RuS(11-21) surface (P63/mmc, #194) was studied in DFT-r2SCAN (remark: perhaps lowered by a distortion), where its surface energy γ equals 0.51 J/m2.